When a sheet of Ge2BiSb3Te8 (space group Pm) (1 layer) is calculated with HSE06@PBE, the calculated band gap is 0.68 eV.

When aluminum indium tungsten oxide (Al5InWO12) (space group P1) is calculated with HSE06@PBE, the calculated band gap is 4.73 eV.